First-principles data

* TiPtCu2 (Cmcm): EAM (force field) lowest optical phonon at the zone centre (negative if imaginary) 55.75 cm⁻¹
* tetragonal BeAg2I4 (I-42m): PET-MAD-S 1.6 (machine-learned potential) bulk modulus 15 GPa
* monoclinic CuCoS2 (P2_1/m): HSE06 (remark: doubtful) volume 16 Å³/atom
* cubic CdPdNiIn (F-43m): PBEsol elastic constant C44 69.60 GPa, Drude plasma energy (mean over directions) 7.033 eV, resistivity times mean free path, ρλ (mean over directions) 8.118 10⁻¹⁶ Ω m², Poisson's ratio (Hill average) 0.403